DFT results

Formula; Case; Method; Remark; Result
H_i defect in amorphous In-Zn oxide, cation ratio In:Zn = 1:2; sample #6, 156 atoms; r2SCAN; "a learned potential made the glass; not checked against measurements; the RPA puts such levels lower in energy; the trap may ionise in a larger cell"; transition level below conduction band (+1/-1, between each charge's most stable site) -1.05 eV
the aqueous cleavage of the B-N bond of B(OH)2-NHSiH3 (a cluster model of SiBN) by F⁻; 3 further explicit waters, etchant at 1 mol/L, associative path; PBE0-D3(BJ)/SMD//B3LYP-D4; "this method missed its lab check; in ωB97M-V/SMD it lies below a neighboring minimum, so is no barrier from that side"; Gibbs energy of the second transition state relative to the separated reactants (H transfer, 25 °C) 59.9 kJ/mol
GaN; vacancy–Ge complex (VN–GeGa), charge-state-specific ground-state geometry; r2SCAN; "the pair may not be bound; its two charges lie on unlike sites or axes; not checked against measurements"; "transition level above valence band (+2/+1) 1.54 eV; pressure coefficient of the transition level's height above the valence band (+2/+1) -14 meV/GPa; pressure coefficient of the transition level's depth below the conduction band (+2/+1) 49 meV/GPa"
the gas-phase dissociative electron attachment e⁻ + CH2FCF2 → CF2⁻ + CH2F; parent molecule: 1,1,2-trifluoroethyl radical; r2SCAN-D4//ωB97X-D3(BJ); not checked against measurements; thermochemical threshold energy at 0 K 2.13 eV
gas-phase dissociative electron attachment e⁻ + ZrCp2Cl2 → ZrCpCl2 + Cp⁻; -; ωB97M-V//ωB97X-D3(BJ); not checked against measurements; thermochemical threshold energy at 0 K 1.97 eV
Cu adatom on Al/Cu-terminated D513 Cu2Al3(10-10); unreconstructed, termination with the lowest surface energy; RPBE; "not checked against measurements; its lowest form is Cu on Al's site plus Al adatom; a lower form of the defect may exist; this ideal face wouldn't be stable in equilibrium"; effective formation energy (against the bulk, stoichiometric crystal at 300 °C) 0.40 eV
F-terminated β-Ga₂O₃(010) (11.6 F/nm²); "ligand transfer F* + Al(CH3)3 → CH3* + AlF(CH3)2, which hands CH3 to a top Ga atom (originally bonded to 3 F and 2 O; already with 1 CH3 in place of as many F), 1.37 nm² surface cell"; RPBE//r2SCAN+rVV10; "not checked against measurements; a ligand has nearly transferred in the adsorbed state; the surface is metastable, as it has a lower form"; adsorption energy before reaction (negative if bound) -0.84 eV
bare Ru(0001); ethanethiol adsorbed, 1.01 nm² cell, gas at 10 Pa; transition-state theory on r2SCAN+rVV10; -; log10 of the equilibrium fractional coverage by the intact molecule, ignoring reactions (250 °C) 0.0